Simulation summary

Br16Os3Sc13 in Pnnm, No. 58 / r2SCAN+rVV10 / average Sc Bader charge: 1.59 e / average Os Bader charge: -2.85 e / average Br Bader charge: -0.76 e